crystal, symmetry, method, room-temperature resistivity [micro-ohm cm]
Bi2Y3Te, P-3m1, r2SCAN meta-GGA, 28.9
Sc5Ge3, P63/mcm, DFT (PBEsol), 85.7